When Re4TcC3 (P-6m2) is calculated with r2SCAN, the bulk modulus is 416 GPa.

We ran r2SCAN on the (101) surface of Y3Ni2RhSb3 (Pnma) (no spin) and found that its surface energy γ is 1.06 J/m².

When Cd2OF2 (P-3m1) is calculated with HSE06+D3, the mean atomic volume is 13.0 Å3/atom.

When Ag8V7MoF48 (C2/m) is calculated with r2SCAN, the mean atomic volume is 13.4 Å3/atom.

When SrTb3Sc2Mg2Ge4H3 (P4/nmm) is calculated with r2SCAN, the mean atomic volume is 19.0 Å3/atom.

We ran r2SCAN on Na2PbS2 (P-3m1) and found that its mean atomic volume is 24.3 Å3/atom.

We ran r2SCAN on CuBe2AlS4 (Pc) and found that its mean atomic volume is 16.3 Å3/atom.

When Li4Ru6Ga2Al5 (I4/mmm) is calculated with r2SCAN, the theoretical bandgap is 0.00 eV.

We ran r²SCAN+rVV10 on a (211) slab of Ba12Ga3O4 (Im-3) (remark: perhaps lowered by a distortion) and found that its surface energy γ is 0.57 J/m².

When Ni6In2C (Fm-3m) is calculated with r2SCAN, the ΔH_f is -0.11 eV per atom.

We ran r2SCAN on a (10-2) slab of LaCdB5O10 (P2_1/c) and found that its valence band maximum below the vacuum level is 5.58 eV.

We ran r²SCAN+rVV10 on Sn2Ta2O7 (P1) and found that its modulus of rigidity is 48 GPa and its E-modulus is 120 GPa.